First-principles data

1. clean Mo(110) vs. amorphous SiO2 with 4.1 OH/nm², initial uptake of HfCl4 after the inhibitor aniline (100 Pa; a full layer wherever it stays), precursor gas at 10 Pa: transition-state theory on optB88-vdW//r2SCAN+rVV10 (no better than guessing on published processes) (remark: r2SCAN+rVV10 missed its lab check on sticking probabilities; first steps on ideal surfaces, not a film's selectivity; one patch of a glass that a learned potential made; the limits are for a further step that takes 1 s or no time; the slab has a lower form; this approach missed its lab check on selectivity; uptake on Mo(110) may be too high) lower bound on the base-10 logarithm of the uptake rate on Mo(110) relative to SiO2 at 150 °C -10.9, lower bound on the base-10 logarithm of the uptake rate on Mo(110) relative to SiO2 at 250 °C -12.1, lower bound on the base-10 logarithm of the uptake rate on Mo(110) relative to SiO2 at 350 °C -12.8, upper bound on log10 of the uptake-rate ratio, Mo(110) to SiO2, at 150 °C -6.2, upper bound on log10 of the uptake-rate ratio, Mo(110) to SiO2, at 250 °C -5.8, upper bound on log10 of the uptake-rate ratio, Mo(110) to SiO2, at 350 °C -5.4